Simulation summary

HfSnO4 [I4_1/a, no. 88]; DFT (r2SCAN) (remark: elastically unstable); C11 412 GPa; C12 148 GPa; C13 104 GPa; C33 306 GPa; C44 27.8 GPa; C66 -82.0 GPa
skutterudite EuFe4P12; DFT (r2SCAN); C11 344 GPa; C12 63.5 GPa; C44 126 GPa
RbZnPO4 [P2_1, no. 4]; DFT (r2SCAN); C44 27.3 GPa; C55 23.1 GPa; C66 17.8 GPa; C15 2.8 GPa; C25 -6.1 GPa; C35 2.3 GPa
Fe2Ir [Cmcm, no. 63]; DFT (r2SCAN); C44 60.2 GPa; C55 142 GPa; C66 132 GPa
Mg4RhPdSi2 [P-6m2, no. 187]; DFT (r2SCAN); C11 225 GPa; C12 95.9 GPa; C13 35.9 GPa; C33 131 GPa; C44 61.5 GPa
BaInAl [C2/m, no. 12]; DFT (r2SCAN); C46 -2.9 GPa
Sr2SmCu2TaO8 [P4/mmm, no. 123]; DFT (r2SCAN); C11 365 GPa; C12 113 GPa; C13 72.6 GPa; C33 193 GPa; C44 54.2 GPa; C66 99.6 GPa
LuFe6Ga6 [Immm]; DFT (r2SCAN); C11 248 GPa; C12 60.9 GPa; C13 88.8 GPa; C22 273 GPa; C23 51.8 GPa; C33 255 GPa